Computed values

crystal, system, method, remark, quadrupole coupling C_Q of ¹¹⁵In [MHz]
InGaZnO4 (amorphous), "In atom (bonded to 6 O; 3.19 Å from the defect) at interstitial H (charge +1; as a hydroxyl; nearest metals In at 2.4 Å, In at 2.6 Å, Ga at 2.9 Å, In at 3.0 Å and Ga at 3.1 Å)", HSE06 on r2SCAN geometries, "such values missed their lab check, which had only other elements; a learned potential made the glass", -165